Simulation summary

- ZB GaAs, vacancy on Ga's site, charge -3: DFT (PBEsol) (remark: from a small supercell, whose images affect the defect strongly; a lower structure may have been missed; this charge state may not be the stable one) distance from the vacant site to As (the 4 nearest As) 2.13 Å